With r2SCAN molecular dynamics, we obtain for one impact of a neutral 25 eV C atom on adsorbate-free buckled-dimer Si(100)-p(2×2) surface (incident along the normal, on a line that passes 1.79 Å from Si at the top and 0.84 Å from Si 1.4 Å below the top, slab at 0 K, depths below the host's highest atom, negative above it) (remark: one trajectory, not a mean) a potential energy change ΔV at 0.4 fs along the trajectory of -0.31 eV, a potential energy change ΔV at 3.6 fs along the trajectory of -0.72 eV, a potential energy change ΔV at 6.6 fs along the trajectory of -1.46 eV, a potential energy change ΔV at 9.7 fs along the trajectory of -2.56 eV, a potential energy change ΔV at 12.6 fs along the trajectory of -3.64 eV and a potential energy change ΔV at 15.6 fs along the trajectory of -2.39 eV.